- native copper oxide modeled as Cu2O(100) with 5.6 bridging OH nm⁻², reaction O-H* + Ru(EtCp)(NC4H4) → O-Ru(NC4H4)* + EtCpH (Ru(EtCp)(NC4H4) = (ethylcyclopentadienyl)(pyrrolyl)ruthenium), 1.43 nm² surface unit cell, gas-phase pressure of 10 Pa: transition-state theory on HSE06-D3(BJ)//r²SCAN+rVV10 (remark: r2SCAN+rVV10 missed its lab check on sticking probabilities; a lower path may exist; with estimated vibrations) log10 of the site-normalised net rate (s⁻¹) at 150 °C, parallel reactions not considered -15.8, log10 of the site-normalised net rate (s⁻¹) at 250 °C, parallel reactions not considered -12.5, log10 of the site-normalised net rate (s⁻¹) at 350 °C, parallel reactions not considered -10.7, log10 of the site-normalised net rate (s⁻¹) at 450 °C, parallel reactions not considered -9.4
- polar orthorhombic (Pca21) ZrO2 with Gd on 3.12% of the cation sites and Nb on 3.12% of the cation sites, stress-free, one quasi-random Zr30GdNbO64 cell: DFT (PBEsol) mean strain-clamped static permittivity, electronic plus ionic 27.0, static relative permittivity ε_r along the long axis a at constant strain 23.1, ε_22^S (static) 29.6, κ along the polar axis c (static, fixed strain) 28.2
- the reaction C2H5* + O* → CH3CH* + OH* on Mo(321): optB88-vdW//rev-vdW-DF2 (remark: the same calculation in rev-vdW-DF2 missed its lab check) activation energy relative to the separately adsorbed reactants 1.39 eV
- Hf_S defect in a free-standing 2H-MoS2 monolayer: dielectric-dependent range-separated hybrid r²SCAN (remark: such values missed their lab check) charge-state transition level (+1/0) referenced to the VBM 0.70 eV, charge-state transition level (+1/0) under the CBM 2.06 eV, ε(+1/0) vs. vacuum -5.96 eV
- zinc-blende indium monoarsenide [F-43m], Si_As center, defects of charge -1, ignoring scattering from mobile carriers: r²SCAN + T-matrix and Boltzmann transport (remark: this method missed its lab check on dopants that give free carriers; the defect's scattering is probably a little low; the host's gap nearly or wholly closes in this functional) κ_lat(300 K) at a defect concentration of 1×10¹⁷ cm⁻³ 24.2 W m⁻¹ K⁻¹, lattice thermal conductivity (LTC) with 1 × 10^18 defects/cm^3 at T = 300 K 24.1 W m⁻¹ K⁻¹, 300 K lattice thermal conductivity at a defect density of 1E19 cm-3 23.7 W m⁻¹ K⁻¹, 300 K lattice thermal conductivity at a defect density of 1E20 cm-3 20.7 W m⁻¹ K⁻¹, κ_L at 300 K with 1 × 10²¹ defects/cm³ 13.0 W m⁻¹ K⁻¹
- the reaction MoCl3* → MoCl2* + Cl* on Si-terminated Mo3Si(110): optB88-vdW//rev-vdW-DF2 (remark: this method puts whole depositions too far uphill) reaction energy relative to isolated adsorbed species, without coadsorbate interactions 0.01 eV
- two-atom system of uncharged Se and Bi in free space, lowest-lying state found, central collision (b = 0), energy in the centre-of-mass frame: scalar-relativistic MP2 (remark: not checked against measurements; lacks spin-orbit coupling, which matters here) minimum internuclear distance at a collision energy of 1 eV 1.942 Å, minimum internuclear distance at a collision energy of 3 eV 1.868 Å, minimum internuclear distance at a collision energy of 10 eV 1.709 Å, minimum internuclear distance at a collision energy of 30 eV 1.491 Å, minimum internuclear distance at a collision energy of 100 eV 1.209 Å
- model SiOCH: methylated a-SiO2, 2.8 Si-CH3 nm⁻², 1.4 OH nm⁻², reaction O-H* + Ru(dmpd)2 → O-Ru(dmpd)* + Hdmpd (Ru(dmpd)2 = bis(2,4-dimethylpentadienyl)ruthenium) at a full inhibitor layer of bis(dimethylamino)dimethylsilane (bound by SiMe2(NMe2)2 + H* → SiC4H12N* + C2H7N; 0.7 per nm²), 1.45 nm² surface unit cell, gas-phase pressure of 10 Pa: transition-state theory on r²SCAN+rVV10 (remark: not checked against measurements; a higher saddle may lie on the way; from a constrained structure, not a true saddle; one patch of a glass that a learned potential made; the slab may have a lower form; the true top may be higher; with estimated vibrations) log10 of the site-normalised net rate (s⁻¹) at 150 °C, parallel reactions not considered -26.8, log10 of the site-normalised net rate (s⁻¹) at 250 °C, parallel reactions not considered -21.8, log10 of the site-normalised net rate (s⁻¹) at 350 °C, parallel reactions not considered -18.4
- the reaction AlH(acac)* → AlH* + acac* on Al/Sc-terminated Al3Sc(111), acac: acetylacetonate: rev-vdW-DF2 (remark: DFT didn't follow the whole path) Al-O bond length in the transition state (breaking bond) 1.90 Å, absolute value of the transition-state imaginary frequency, frozen slab 65 cm⁻¹, q_Bader(ads) at the TS -2.03 e, ΔE_ZPE‡ for the forward reaction -0.09 eV
- Ta single atom on defective free-standing 1H-MoTe2 monolayer with one missing Mo atom: r²SCAN+rVV10 (remark: not checked against measurements; leaving the opening costs more) through-plane migration barrier across the sheet from the deepest site 7.47 eV
- Al3Ti [I4/mmm], randomly placed interstitial O atoms, D022 structure, 6.2 per 100 lattice sites: LDA on PBEsol geometries DOS at E_F 0.46 states/(eV atom)
- low-density non-crystalline InGaZnO4 (mass density 5.24 g/cm³), O atom (neighbours Ga at 1.82 Å (which has 3 O), Zn at 1.89 Å (4 O), Zn at 1.94 Å (4 O); 2.87 Å from the defect) at interstitial H (charge -1; as H on metal; nearest metals Ga at 1.6 Å, Zn at 3.1 Å, Zn at 3.2 Å, Ga at 3.2 Å and Zn at 3.3 Å): HSE06 on r²SCAN geometries (remark: such values missed their lab check; a learned potential made the glass; usually not the lowest form at this charge) ¹⁷O quadrupolar coupling constant C_Q 4.52 MHz, η_Q 0.27
- bare RuAl(110), surface Ru atom (bonded to H, 6 Al and 4 Ru, and to C of the adsorbate; 0.1 Å above the adsorbate-free surface's top heavy atom) beside intact adsorbed pyridine, coverage 1.00 per nm²: RPBE ΔSCF on r²SCAN+rVV10 geometries (remark: its lab check passed, but had no case like this) Ru 3d5/2 chemical shift referenced to the substrate's own Ru 3d5/2 line 0.10 eV
- parallel-plate capacitor of wurtzite-type Al0.67Sc0.33N(0001) with both Pt(111) plates grounded, 8 cation planes thick, ordered alloy with zigzag chains of the rarer cation, at -1% biaxial strain, fcc Pt strained to fit the film, abrupt single-domain model: RPBE on r²SCAN+rVV10 geometries (remark: the same calculation in r2SCAN+rVV10 missed its lab check; includes any change in the interface's bonding) electron barrier change ΔΦ_n upon polarization switching (away from the electrode minus toward it) -0.34 eV
- Zn_Li defect at the (11-20) 180° domain wall in R3c LiNbO3, Y-wall, charge state +1, defect site (0.25, 0.25, 0.25) in rhombohedral coordinates of the non-polar reference structure, 82 Å² wall area per defect: PBEsol on r²SCAN+rVV10 geometries (remark: not checked against measurements) pristine-wall migration barrier for the same area of wall 0.172 eV
- TaF5 adsorbed on the clean, buckled-dimer Ge(100)-p(2×2) surface, intact molecule, surface coverage 0.78 nm^-2: r²SCAN+rVV10 shortest Ta_ads–Ge_surf bond distance 2.77 Å, shortest F_ads–Ge_surf bond distance 2.01 Å, largest Δr(Ta–F) upon adsorption 0.242 Å
- NBr2 + Br channel of gas-phase NBr3 dissociation: ωB97M-V//ωB97X-D3(BJ) (remark: not checked against measurements) BDE(0 K) 1.11 eV
- otherwise clean Si0.5Ge0.5(001)-(2×1) strained to the Si lattice constant (−2.0%), reaction BCl2* → BCl* + Cl* (decomposition of an adsorbed fragment; the group's Cl moves to a surface Si atom that is two bonds from its site, and its B atom bonds to a surface Ge atom that is two bonds from its site) at the two atoms of one dimer (Si-BCl2 and Si-Cl), surface supercell of 2.36 nm²: RPBE//r²SCAN+rVV10 (remark: not checked against measurements; a state with two lone dangling bonds may have a lower, spin-polarized form; one random arrangement of the alloy) energy of reaction 0.23 eV
- reactant complex of the gas-phase ligand exchange RhCp(CO)2 + AlH3 → RhH(CO)2 + AlH2Cp, singlet state: r²SCAN-D4//ωB97X-D3(BJ) (remark: not checked against measurements) enthalpy minus the summed enthalpies of the isolated reactants, all at 298 K -69.3 kJ/mol
- gaseous CF3OH, name: trifluoromethanol: binary-encounter-Bethe (BEB) theory on Hartree-Fock orbitals with an ωB97M-V threshold (remark: not checked against measurements) total electron impact ionisation cross-section at 15 eV 0.0488 Å², total electron impact ionisation cross-section at 20 eV 0.409 Å², total electron impact ionisation cross-section at 30 eV 2.03 Å², total electron impact ionisation cross-section at 50 eV 4.16 Å², total electron impact ionisation cross-section at 70 eV 5.18 Å², total electron impact ionisation cross-section at 100 eV 5.73 Å²
- Re(0001) with 3.8 Cl per nm² on its terrace, etch step *ReCl3 + *Cl → ReCl4(g) (the Re is an adatom, and takes Cl from the terrace), 1.05 nm² cell: r²SCAN+rVV10 (remark: a structure isn't fully relaxed) ΔZPE‡ -0.02 eV
- the gas-phase silylation NbF5 + SiHCl3 → Nb(SiCl3)F4 + HF: transition-state theory with Eckart tunneling on PBE0-D3(BJ)//ωB97X-D3(BJ) (remark: not checked against measurements) log₁₀ of the rate coefficient in cm³ molecule⁻¹ s⁻¹ at 100 °C in the high-pressure limit -36.9, log₁₀ of the rate coefficient in cm³ molecule⁻¹ s⁻¹ at 200 °C in the high-pressure limit -32.2, log₁₀ of the rate coefficient in cm³ molecule⁻¹ s⁻¹ at 300 °C in the high-pressure limit -29.1, log₁₀ of the rate coefficient in cm³ molecule⁻¹ s⁻¹ at 400 °C in the high-pressure limit -27.0
- initially bare MgO(100), after adsorbing 8.5 HBr per nm², 1.41 nm² cell: r²SCAN+rVV10 (remark: a rebuilt layer, which a real surface needn't reach; from a provisional projection) average O-Mg back-bond ICOHP before surface modification (bonds that stay intact, surface O that receives 1 added H) -1.46 eV, average O-Mg back-bond ICOHP after surface modification (unbroken bonds, surface O with 1 added H) -1.20 eV
- elemental ruthenium (Ru) [Fm-3m], Pd on Ru's site at the coherent twin boundary on (111): r2SCAN meta-GGA (remark: this method missed its lab check; the reference site may not be converged) Δγ per 1% of sites (dilute random solution estimate) 9.3 mJ/m²